First-principles data

LDA run on Cs₂Ge₂Cl₃Br₃ (space group Cm) finished: formation energy = -1.46 eV per atom
PBE run on ordered Al₁.₅Ga₀.₅O₃ (space group R32), R32-ordered, unlike-pair fraction 39% finished: formation energy = -2.68 eV per atom
PET-OMat-S (machine-learned potential) run on LaNbC₂ (space group R3̄m) finished: formation energy = -0.15 eV per atom
PBE run on Cd₄SSe₂Te (space group P3m1) (remark: doubtful: it includes the strain energy of another functional's geometry) finished: formation energy = -0.56 eV per atom
rev-vdW-DF2 run on CoNbSe4 (space group P-6m2) finished: formation energy = -0.54 eV per atom
PET-OMAD-S (machine-learned potential) run on HfHgGa (space group P6̄m2) finished: formation energy = -0.22 eV per atom
PBE run on HfZrS₂Se₂ (space group P1), P1-ordered, unlike-pair fraction 50% (remark: doubtful: it includes the strain energy of another functional's geometry) finished: formation energy = -1.14 eV per atom
WC run on Ga3PAs2 (space group P3m1) finished: formation energy = -0.33 eV per atom
WC run on ordered Sc₀.₆In₀.₄N (space group R3̄m) (remark: doubtful: it includes the strain energy of another functional's geometry) finished: formation energy = -1.17 eV per atom
PBE run on Cr₅B₂Si (space group I4/mcm) finished: formation energy = -0.39 eV per atom
SevenNet-0 (machine-learned potential) run on Au₃Mg₂ (space group P3̄m1) finished: formation energy = -0.46 eV per atom
PET-OMAD-S (machine-learned potential) run on ordered Ge₀.₇₅Si₀.₂₅ (space group P3m1) finished: formation energy = 0.01 eV per atom
r²SCAN run on PbCdS₂ (space group I4/mcm) finished: formation energy = -0.60 eV per atom
SevenNet-l3i5 (machine-learned potential) run on GeSiP2O (space group Cc) finished: formation energy = -0.59 eV per atom
PBE run on InSn (space group Cmme) finished: formation energy = 0.03 eV per atom
PET-MAD-S 1.6 (machine-learned potential) run on Ga2CS (space group P3m1) finished: formation energy = -0.19 eV per atom